With r²SCAN on HSE06 geometries, we obtain for S on N's site next to Sc on Al's site in wurtzite AlN (space group P63mc) (charge 0, spin 1/2, about Cs symmetry, nucleus: Al with 3 N at 1.85 to 1.87 Å and 1 S at 2.19 Å, 3.71 Å from the atom with the most spin, mean of 2 alike) (remark: rough, as it's sensitive to the k-mesh; the isotropic part lacks core polarization) an isotropic ²⁷Al hyperfine coupling a of 9.82 MHz and an axial ²⁷Al hyperfine coupling b (A∥ = a + 2b) of 1.25 MHz.

With DFT-HSE06, we obtain for a defect pair of a C atom occupying an Al lattice site and a F atom occupying an O lattice site (CAl–FO) in alpha-Al2O3 (space group R-3c) (charge +3, spin 1/2, about C1 symmetry, nucleus: Al with 6 O at 1.83 to 2.00 Å, 1.88 Å from the atom with the most spin) (remark: the isotropic part lacks core polarization) an isotropic ²⁷Al hyperfine coupling a of -25.1 MHz and an axial ²⁷Al hyperfine coupling b (A∥ = a + 2b) of 1.01 MHz.